crystal, symmetry, theory, result
tetragonal AgPt₃Y₂Ge₄, "P-4m2, #115", DFT-r2SCAN, ρλ product along the least favorable axis 19.3 ×10⁻¹⁶ Ω m²
hexagonal Ni₁₂Hf₂P₇, "P-6, #174", DFT-r2SCAN, ρλ product along the least favorable axis 60.9 ×10⁻¹⁶ Ω m²
tetragonal SnCo₅Mg₂B₂, "P4/mbm, #127", DFT-r2SCAN, ρλ product along the least favorable axis 53.9 ×10⁻¹⁶ Ω m²; spin polarization P of the electric current -13 %
monoclinic Bi₅Pd₂, "C2/c, #15", r2SCAN+rVV10, ρλ product along the least favorable axis 22.7 ×10⁻¹⁶ Ω m²
ZrPd2Ag, Pmmn, DFT-r2SCAN, ρλ product along the least favorable axis 23.2 ×10⁻¹⁶ Ω m²
hexagonal BiMn₂Te, "P-6m2, #187", DFT-r2SCAN, ρλ product along the least favorable axis 129 ×10⁻¹⁶ Ω m²
monoclinic AuCoSe₄, "P2/m, #10", DFT-r2SCAN, ρλ product along the least favorable axis 795 ×10⁻¹⁶ Ω m²
ScTiNi4Ga2, P-6m2, DFT-r2SCAN, ρλ product along the least favorable axis 20.7 ×10⁻¹⁶ Ω m²
monoclinic Ag₃Ge₄Te₈, "C2/m, #12", r2SCAN+rVV10, ρλ product along the least favorable axis 21.1 ×10⁻¹⁶ Ω m²
orthorhombic Ti₂Zr, "Cmcm, #63", DFT-r2SCAN, ρλ product along the least favorable axis 28.9 ×10⁻¹⁶ Ω m²
orthorhombic Cu₄Pd₄La₃, "Immm, #71", DFT-r2SCAN, ρλ product along the least favorable axis 32.8 ×10⁻¹⁶ Ω m²
orthorhombic Al₆Rh₅, "Immm, #71", DFT-r2SCAN, ρλ product along the least favorable axis 30.3 ×10⁻¹⁶ Ω m²